Formula & Case & Functional & Remark & Result \\
\hline
isolated slab with 3 metal-atom layers built from bulk ferroelectric Pca21 Hf0.5Zr0.5O2 in the (110) orientation & polar c axis, layer-by-layer Hf/Zr ordering, no adsorbates & r2SCAN+rVV10 & not checked against measurements; it may have no barrier to the lower form; only metastable & mean M–(μ_2-O) bond distance on the face with the higher vacuum energy level 2.01 Å; mean QTAIM charge of O coordinated by 2 cations at the surface with the higher vacuum level -1.27 e; mean M–(μ_3-O) bond distance on the face with the higher vacuum energy level 2.18 Å; mean QTAIM charge of O coordinated by 3 cations at the surface with the higher vacuum level -1.33 e \\
free-standing rutile (P42/mnm) SnO2(101) slab with 6 cation layers & no adsorbates & r2SCAN+rVV10 & not checked against measurements & ⟨d_M–O⟩ for surface μ_2-O 1.99 Å; average net atomic charge (Bader) of surface oxygen with 2 cation neighbors -1.20 e; ⟨d_M–O⟩ for surface μ_3-O 2.13 Å; average net atomic charge (Bader) of surface oxygen with 3 cation neighbors -1.26 e \\
vacuum-separated HfO2 (010) slab containing 3 cation layers and constructed from the monoclinic structure (space group P21/c) & no adsorbates & r2SCAN+rVV10 & not checked against measurements; it may have no barrier to the lower form; only metastable & ⟨d_M–O⟩ for surface μ_2-O 2.01 Å; average net atomic charge (Bader) of surface oxygen with 2 cation neighbors -1.26 e; ⟨d_M–O⟩ for surface μ_3-O 2.17 Å; average net atomic charge (Bader) of surface oxygen with 3 cation neighbors -1.32 e \\
a free-standing (011) film of 16 cation layers cut from monoclinic (P21/c) ZrO2 & bare & r2SCAN+rVV10 & not checked against measurements & ⟨d_M–O⟩ for surface μ_2-O 1.98 Å; average net atomic charge (Bader) of surface oxygen with 2 cation neighbors -1.22 e; ⟨d_M–O⟩ for surface μ_3-O 2.14 Å; average net atomic charge (Bader) of surface oxygen with 3 cation neighbors -1.33 e \\
a free-standing (100) film of 5 cation layers cut from α-PbO2-type (Pbcn) TiO2 & indexed on a 4.5 × 5.5 × 4.9 Å cell, bare & r2SCAN+rVV10 & not checked against measurements & ⟨d_M–O⟩ for surface μ_2-O 1.82 Å; average net atomic charge (Bader) of surface oxygen with 2 cation neighbors -1.04 e; ⟨d_M–O⟩ for surface μ_3-O 1.96 Å; average net atomic charge (Bader) of surface oxygen with 3 cation neighbors -1.19 e \\
a free-standing (110) film of 4 cation layers cut from rutile (P42/mnm) GeO2 & 2×1 cell, with 5 H2O taken up on each face per 36 Å² cell & r2SCAN+rVV10 & not checked against measurements & ⟨d_M–O⟩ for surface μ_2-O 1.84 Å; average net atomic charge (Bader) of surface oxygen with 2 cation neighbors -1.28 e; ⟨d_M–O⟩ for surface μ_3-O 1.89 Å; average net atomic charge (Bader) of surface oxygen with 3 cation neighbors -1.30 e; average bond length d_avg between surface OH and its 1 coordinating cation 1.91 Å; net Bader charge averaged over surface OH units each bonded to 1 metal ion -0.65 e \\